Crystal & Symmetry & Theory & Remark & Enthalpy of formation [eV/atom] \\
\hline
Rh3Cu & P-6m2 & PET-MAD-S 1.6 (machine-learned potential) & - & 0.04 \\
tetragonal Hf$_3$In$_4$ & P4/mbm & PET-MAD-S 1.6 (machine-learned potential) & - & -0.13 \\
rhombohedral TiCoSi$_4$ & R$\bar{3}$m & LDA & doubtful: it includes the strain energy of another functional's geometry & -0.44 \\
In5Ga3TeSe7 & Pm & rVV10 & - & -0.46 \\